Calculated properties

formula & space group & functional & volume [Å³ per atom] \\
\hline
BiLaS$_{3}$ & P2$_{1}$/m & r2SCAN+rVV10 & 24.7 \\